DFT results

## S diffusion along the Σ5 (001) twist grain boundary in fcc Cu
r2SCAN results
remark: this method missed its lab check
vacancy-mediated migration barrier of substitutional S on Cu sites along [-130], as an S–vacancy pair: 0.53 eV